rev-vdW-DF2 predicts that MnMoTa₂ [No. 123] (remark: doubtful: it includes the strain energy of another functional's geometry) has a heat of formation of -0.19 eV atom⁻¹.